r2SCAN gives rhenium interstitial in amorphous WN (seeded in the largest open-volume sites and relaxed, site-averaged) (remark: a learned potential made the glass) an electrons lost by Re at the lowest-barrier hop's transition state (Bader analysis) of 1.00 e, a Bader volume of Re at the transition state of the easiest hop of 14.6 Å3, a magnetic moment of Re at the saddle point of the jump with the lowest migration barrier of 0.0 μ_B and a nearest-neighbor distance of Re at the saddle point of the lowest-barrier hop of 1.95 Å. r2SCAN gives Re on Mo's site at the top of the slip by 1/2[1-11] on (110) in Mo in Im-3m a rhenium Bader net charge at the nearest site to the fault plane of -0.78 e, a distance between rhenium and its closest atom, for Re on the site nearest the fault plane of 2.675 Å, a Bader charge of Re far from the fault of -0.83 e, a d_NN(Re) far from the fault of 2.725 Å and a relaxation volume at a bulk-like site far from the fault plane of -0.9 Å3. r2SCAN+rVV10 gives isolated Re atom on substrate-free 1H-WS2 single layer with a through-thickness S divacancy, one S atom missing from each face at the same lateral site (in its adsorbed configuration) a Bader partial charge of rhenium of 0.13 e, a local magnetic moment on the Re atom from Hirshfeld partitioning of 2.54 μ_B, a net magnetic moment (spin) of 3 μ_B and a closest Re–W distance of 2.60 Å. r2SCAN predicts that Re_Au at the (111) CTB in cubic Au (gold) in Fm-3m, no. 225 has a rhenium Bader net charge at the nearest site to the fault plane of 0.73 e, a distance between rhenium and its closest atom, for Re on the site nearest the fault plane of 2.873 Å, a Bader charge of Re far from the fault of 0.73 e, a d_NN(Re) far from the fault of 2.871 Å and a relaxation volume at a bulk-like site far from the fault plane of -1.9 Å3. PBEsol predicts that (0001) cleavage with Re replacing Co atoms at the fracture plane in hexagonal Co (cobalt) in P6_3/mmc, no. 194 (rhenium sheet concentration 4.78/nm², equivalent to 1 in every 4 primitive planar cells, neutral supercell, to be split at an interlayer distance of 1.98 Å, Re in the still intact crystal) has a partial charge on rhenium from Bader analysis of 0.14 e, a nearest Re–Co separation of 2.457 Å, an atomic magnetic moment of rhenium of 0.33 μ_B and an expansion perpendicular to the sheet of 0.07 Å.